Calculated properties

compound  symmetry  case  measured  functional  remark  result
Tl₃NaFr₂Cl₆  Amm2, orthorhombic  -  -  HSE06  -  calculated band gap 3.96 eV
Zn₂PN₃  Cmc2₁, orthorhombic  +2% uniaxial deformation along [100], cell otherwise fixed  -  PBEsol  -  static dielectric constant 11.4
Co₄Cu₃Ge₂  P-3m1, trigonal  -  -  PBEsol+DMFT  -  largest lasting moment of a d shell in the paramagnet 0.544 μB; largest instantaneous moment of a d shell 1.464 μB; mass enhancement of the quasiparticles 1.811
AlGaB₂N₄  R3m, rhombohedral  -  -  r2SCAN  -  electron effective mass 0.41 electron masses
YLa₃P₄  Pm-3m, cubic  -  -  r2SCAN  -  transverse speed of sound in a polycrystal 3.213 km/s; elastic Debye temperature 354.6 K
Pt₂MnMgSr  I-4m2, tetragonal  -  -  LDA  not the ground state  magnetic moment 0.84 μB per atom
AuCuPd₂Sc₂  Amm2, orthorhombic  lattice parameters set to Sc₂Pd₂AgAu values  -  r²SCAN+SOC  -  density of states within about 0.2 eV of the Fermi level 0.568 states/eV per atom
LHO  C2/m, monoclinic  -  La2Hf2O7 (Fd-3m): band gap 5.6 eV (film, photoconductivity)  HSE06  -  calculated band gap 5.62 eV
Sn₂Ru₂LaCa  P4mm, tetragonal  -  -  r²SCAN+SOC  -  volume 24.5 Å³ per atom
ZnHf₅  P-62m, hexagonal  -  -  r²SCAN+SOC  -  density of states within about 0.2 eV of the Fermi level 0.670 states/eV per atom
MnAl  P4/mmm  -  -  LDA  -  lowest optical phonon at the zone centre (negative if imaginary) 347.5 cm⁻¹
BiPbCsBr₆  P312, trigonal  -  -  r2SCAN  -  formation energy -1.32 eV per atom
HfAg₃NaS₄  P-43m, cubic  strained +1.12% in shear between [001] and [110]  -  HSE12s  -  calculated band gap 2.49 eV
Fe2Al3  P-3m1  -  -  PBEsol  -  density of states within about 0.4 eV of the Fermi level 0.757 states/eV per atom; largest spin moment on one atom 1.678 μB
In₂Rh₂LaB  P4/mmm, tetragonal  lattice parameters set to LaCo₂In₂B values  -  HSE06  -  calculated band gap 0.00 eV
RuW₂  Cmmm, orthorhombic  -  -  MS2  -  density of states within about 0.2 eV of the Fermi level 0.785 states/eV per atom